Computed values

Calculations on tetragonal YSc2SiC (#123) with DFT (LDA) yield an electronic DOS in a window of about ±0.2 eV centered on the Fermi energy of 0.466 states/eV per atom.
With MS-B86bl, we obtain for monoclinic Rh2NiCu2Al5 (#8) an electronic DOS in a window of about ±0.2 eV centered on the Fermi energy of 0.394 states/eV per atom.
With PBEsol+DMFT, we obtain for MnHgF2 (C2/m) (+3% biaxial strain in the (001) plane, other dimensions held) a largest long-lived d-shell local moment in the paramagnetic state of 4.928 μ_B and a largest equal-time local magnetic moment of any d shell of 4.935 μ_B.
With DFT-PBEsol, we obtain for monoclinic TaMo2O8 (#12) a formation enthalpy of -2.28 eV/atom.